r2SCAN molecular dynamics run on HfO₂, struck O lattice atom, monoclinic baddeleyite, a < b < c, β = 99°, PKA site CN = 3 (Hf), N = 192 atoms, T = 0 K, recoil angle ≈ 3° to [001] and 69° to a bonded neighbor's direction, O atom 2.6 Å ahead at impact parameter 1.0 Å (remark: this method missed its lab check in oxides; may be off, as a trajectory didn't conserve energy well) finished: threshold displacement energy for any permanent damage = 23.7 eV, threshold displacement energy for Frenkel pair formation (not necessarily involving the struck atom) = 23.7 eV
r2SCAN with HSE06 band edges run on antiferroelectric ZrPbO3, erbium atom occupying a lead lattice site, 4h site, 8 O neighbours, average bond length 2.73 Å, reservoirs at the elemental standard states (remark: the guest's 4f shell is frozen; not checked against measurements) finished: defect formation energy at mid-gap = -5.56 eV, q minimizing the formation energy E_f(q) at EF = Eg/2 above the VBM = 1 e
HSE06 run on regular As-As bond with an added H atom near the Al₂O₃/As-terminated GaAs(001) interface, d = 1.0 Å into GaAs, interface 1: upper As-term. GaAs(001)/Al₂O₃ (remark: one site in one model; this method missed its lab check) finished: one third of the trace of the 75As hyperfine tensor A, atom with the most spin, charge state 0 = 95.5 MHz
r²SCAN run on amorphous InGaZnO_x (In/Ga/Zn molar ratio 2/1/2), O atom (bonded to 1 In and 3 Zn; 3.97 Å from the defect) at an O vacancy holding one H (charge -1; as H on metal; the missing O was bonded to 3 In and 1 Ga; nearest metals Ga at 1.8 Å, In at 2.2 Å, In at 2.4 Å, In at 2.5 Å and Ga at 3.4 Å) (remark: such values missed their lab check; a learned potential made the glass; it may ionize in a larger cell; metals trap two of the electrons, and in HSE06 such forms are almost never as stable as charge +1) finished: ¹⁷O NMR quadrupolar coupling parameter C_Q = 1.19 MHz, EFG asymmetry parameter η = 0.83